Computed values

## GaFeLa₂O₆ [R32, No. 155]
HSE06 results
magnetic moment: 0.00 μB/atom

## WRb₂Se₄ [Pnma, No. 62]
HSE06 results
theoretical least direct gap: 2.14 eV
theoretical band gap with spin-orbit coupling: 2.10 eV
density: 4.47 g/cm³
energy above competing phases: -39 meV/atom